Simulation summary

La2RuPd [Fm-3m], neutral Ru vacancy, 32-atom cell, from the pure elements
functional: r²SCAN
defect formation energy: -0.10 eV

B2 FeSi, substitutional Hf on the Fe site (HfFe), substitution level 1/16
functional: r2SCAN+rVV10
density of states within about 0.4 eV of the Fermi level: 0.376 states/eV per atom
spin polarisation near the Fermi level: 29.46 %
net spin moment of the cell: 2.754 μB
largest spin moment on one atom: 0.408 μB